| Compound | Symmetry | Method | Theoretical occupied-unoccupied gap [eV] |
|---|---|---|---|
| BaAu$_2$GeTe$_4$ | I222, orthorhombic | hybrid DFT (HSE06) | 0.412 |